We ran DFT (PBEsol) on the band of the symmetric C-H stretch of CH3 bonded to N (one mode per cell) at the reacting site after the step NMe2* → NMe* + CH3* (earlier: NMe2 is adsorbed alone) on clean Mo(110) surface (1.1 nm² supercell) (remark: the product may have lower forms) and found that its average bond length for the stretching mode is 1.106 Å.

We ran r2SCAN on HSE06 geometries on a Cr atom occupying a Ga lattice site in zinc-blende GaP (charge -2, spin 5/2, about Td symmetry, nucleus: P with 4 Ga at 2.35 to 2.37 Å, 5.97 Å from the atom with the most spin, mean of 12 alike) and found that its spin density integrated over the atom's Voronoi cell is 0.014 electrons.

When the reaction O-Co(C5H5)* + H2O2 → O-Co(OOH)* + CpH (co-reactant's ligand exchange; following O-H* + CoCp2 → O-Co(C5H5)* + CpH; the grafted Co is bonded to one O and one OH of the surface) on silanol-terminated SiO2(101) in the α-cristobalite structure, αOH = 4.9 OH/nm² (single silanols only) (surface cell area 1.63 nm²) is calculated with transition-state theory on HSE06-D3(BJ)//r2SCAN+rVV10 (remark: r2SCAN+rVV10 missed its lab check on barriers; a lower path may exist; a spin crossing wasn't calculated; the products lie above the transition state; the reference surface isn't in its lowest form; the reference surface relaxed to a lower form; the surface rearranged as it relaxed), the log₁₀ of the first-order rate constant for reaction from the adsorbed state, in s⁻¹, at 300 °C is 9.5 and the log₁₀ of the first-order rate constant for reaction from the adsorbed state, in s⁻¹, at 400 °C is 10.2.

When Zn2SnO4 (P4122) containing 7.7×10²⁰ cm⁻³ substitutional Ce on Sn sites (6.25% site fraction) (periodically doped with neutral impurities, r2SCAN cell parameters from before doping, excluding SOC) is calculated with TASK on r2SCAN geometries (remark: not checked against measurements), the calculated mean energy of the second-lowest impurity band in the gap above the valence band edge is 2.73 eV, the calculated minimum energy of the second-lowest defect band within the gap, measured from the valence-band edge is 2.71 eV, the calculated top of the next-to-lowest impurity band within the gap, referenced to the VBM is 2.74 eV, the band filling of the second-lowest impurity band inside the gap is 0.0 %, the share on Ce of the second-lowest impurity band in the gap is 97 % and the weight on atoms neighboring Ce of the second-lowest impurity band in the band gap is 2 %.

We ran TASK on r2SCAN geometries on germanium-doped cubic BN (space group F-43m), 6.25% N-site substitution, 5.3×10²¹ cm⁻³ (without spin-orbit coupling, r2SCAN cell size and shape kept as before doping, periodically spaced neutral dopants, local point group -43m) (remark: not checked against measurements) and found that its calculated forbidden energy gap of the dopant-free host is 5.445 eV.

We ran r2SCAN with HSE06 band edges on a Rh atom occupying a Ge lattice site in rutile GeO2 (optimal growth conditions for doping, Rh at -0.32 eV and Ge at -2.89 eV on a chemical-potential scale where the pure elements are 0) (remark: not checked against measurements) and found that its ΔEf(q = +1) with the Fermi energy at the VBM is -0.66 eV, its ΔEf(q = 0) with the Fermi energy at the VBM is 0.51 eV, its ΔEf(q = -1) with the Fermi energy at the VBM is 2.86 eV and its defect formation energy at mid-gap is 0.51 eV.

We ran hybrid DFT (HSE06) on substitutional Sb complexed with substitutional Te in diamond cubic Si [Fd-3m] (charge 0, spin 1/2, about C3v symmetry, nucleus: Te with 3 Si at 2.56 to 2.57 Å and 1 Sb at 3.25 Å, part of the defect, 2.56 Å from the atom with the most spin) (remark: the cell is far too small for this state) and found that its spin density integrated over the atom's Voronoi cell is 0.026 electrons, its s-orbital spin population in the atom's PAW sphere is 0.026 electrons, its p contribution to the site's PAW-sphere spin magnetisation is -0.004 electrons and its Nd↑ − Nd↓ in the atom's PAW sphere is 0.005 electrons.

We ran r2SCAN+rVV10 on a C atom (bonded to 3 H and C) of intact adsorbed BuSH on bare Ge(100) slab with p(2×2) dimer buckling (adsorbed at an areal density of 0.78/nm²) and found that its r(C-H) is 1.09 Å, its C–C bond length is 1.52 Å and its z − z(top heavy atom of the adsorbate-free surface) is 1.9 Å.

When interstitial Ir in α-Al2O3 [R-3c] (charge +2, spin 1/2, about Ci symmetry, nucleus: O with 4 Al at 1.88 to 2.08 Å and 1 Ir at 2.22 Å, 2.22 Å from the atom with the most spin, mean of 2 alike) is calculated with hybrid DFT (HSE06), the smallest-magnitude principal value of the ¹⁷O hyperfine tensor is -89.5 MHz, the oxygen-17 hyperfine interaction tensor eigenvalue with the middle absolute value is -90.0 MHz, the oxygen-17 hyperfine interaction tensor eigenvalue farthest from zero is -167 MHz and the core-polarisation term of the isotropic ¹⁷O HFCC is 20.3 MHz.

We ran HSE06-D3(BJ)//r2SCAN+rVV10 on the etch step (*C)3Si• + Br2(g) → (*C)3SiBr + Br(g) (the dangling bond taking Br from Br2) on H-terminated 4H-SiC(0001) (one H per surface Si atom) (0.98 nm² supercell) (remark: on the hexagonally stacked one of this polytype's two terraces) and found that its calculated E_gap (thin slab, incl. surface states, before reaction) is 2.21 eV, its vacuum-referenced highest occupied eigenvalue of the slab prior to the step is -5.63 eV, its LUMO level of the slab before the etch step (E_vac = 0) is -3.42 eV, its calculated post-step slab gap (thin slab, incl. surface states, free of gaseous products) is 3.42 eV, its slab HOMO energy vs. vacuum after reaction, with any gas-phase product removed is -6.66 eV and its bottom of the slab's unoccupied states relative to vacuum at the end of the step, with any evolved gas removed is -3.24 eV.

We ran HSE06 ΔSCF on r2SCAN geometries on a Ga atom (with a share of the trapped electrons; neighbours O at 1.83, 1.85 and 1.94 Å; nearest metal In at 2.57 Å; 1.59 Å from the defect) at an O vacancy (charge 0; the missing O was bonded to 1 In and 2 Ga; nearest metals In at 1.3 Å, Ga at 1.6 Å, In at 3.5 Å, Ga at 3.5 Å and Ga at 3.5 Å) in In-Ga-O in the amorphous phase (In:Ga at. ratio 1:1) (remark: not checked against measurements; a learned potential made the glass; includes a lasting rearrangement of the glass) and found that its Ga 2p core-level binding energy shift relative to the Ga average in the defect-free film is -0.32 eV.

We ran DD-r2SCAN on a Bi atom occupying a B lattice site in zinc-blende AsB (total spin moment of 0 μB in the +2 charge state and 1 μB in the +1 charge state) (remark: such barriers missed their lab check, and real ones can be far lower) and found that its Eb,p (classical, CC diagram, q = +1 before capture) is 0.73 eV and its activation barrier for capture of a hole at charge +1, Marcus model is 0.70 eV.

We ran HSE06 at r2SCAN's lattice on a P atom occupying a N lattice site complexed with a Ga self-interstitial in alpha-GaN (charge +1, C1 symmetry, local vibrational mode: the highest of 4 found about its light atoms, in a phonon gap) (remark: its lab check passed, but had no case like this) and found that its harmonic vibrational frequency is 478 cm⁻¹.

We ran rev-vdW-DF2 with HSE06 band edges on a Si atom occupying a Sb lattice site in monoclinic BiSbTe3 [P2/m] (ordered alloy, elemental reference states for all atomic chemical potentials) (remark: an unsure finite-size correction; not checked against measurements) and found that its defect formation energy at mid-gap is 0.65 eV and its most stable charge state with the Fermi level at midgap is -1 e.

When a Sn atom occupying an As lattice site in cubic ordered AlSb0.75As0.25 [P-43m] (atomically ordered alloy) is calculated with DD-RSH-CAM (remark: spin-orbit coupling matters here, and is left out; this method missed its lab check), the ε(0/−1) − Ev is 0.34 eV and the Ec − ε(0/−1) is 1.13 eV.

We ran ωB97M-V/C-PCM//B3LYP-D4 on Si–O bond cleavage in Si(OSiH3)3-OSiH3 (SiO2 cluster model) by HF with HCl in aqueous solution (microsolvated by 3 additional H2O, c(preassociated etchant) = 1 mol/L, associative path) (remark: this method missed its lab check) and found that its G(reactant complex) − G(separated reactants) at 25 °C is 36.8 kJ/mol, its free energy of activation from the separated reactants to the first transition state at 25 °C (Si–F bond formation with 2 hydrogen transfers) is 75.8 kJ/mol, its ΔG of the first intermediate (adduct) vs. separated reactants at 25 °C is 83.1 kJ/mol, its Gibbs free energy of the second intermediate (adduct) relative to the separated reactants at 25 °C is 55.6 kJ/mol, its G_rel of the 3rd TS (Si-O bond-breaking step, T = 25 °C, zero at isolated reactants) is 56.0 kJ/mol and its free energy of the product complex with respect to the isolated reactants at 25 °C is 32.1 kJ/mol.